substitutional Ti at the Al site of the Σ5 (310)[001] symmetric tilt grain boundary in CsCl-type IrAl (0.85 nm² per solute atom) was studied in r²SCAN (remark: not checked against measurements), where its E_seg,min (from a substitutional site in bulk IrAl, negative if bound) equals -0.60 eV.